Task: estimate the r2SCAN on HSE06 geometries result for substitutional Tc on the Mg site (Tc_Mg) in rock-salt MgO (+3 charge state, total spin 1, point group close to D_4h).
Answer: total spin population on the Mg atoms 0.03 electrons, total spin population on the O atoms 0.45 electrons and total spin population on the Tc atoms 1.52 electrons

Task: estimate the PBEsol on HSE06 geometries result for a Mg–Mg defect pair (Mg_Si–Mg_Si) in alpha-quartz SiO2 (defect charge -1, electron spin 1/2, point symmetry ~C1).
Answer: total spin population on the Mg atoms 0.00 electrons, total spin population on the O atoms 0.99 electrons and total spin population on the Si atoms 0.01 electrons

Task: estimate the r2SCAN on HSE06 geometries result for Mg on Zr's site next to Y on Zr's site in monoclinic ZrO2 [P21/c] (charge 0, spin 1/2, about C1 symmetry).
Answer: total spin population on the Mg atoms 0.00 electrons, total spin population on the O atoms 1.01 electrons, total spin population on the Y atoms 0.00 electrons and total spin population on the Zr atoms -0.02 electrons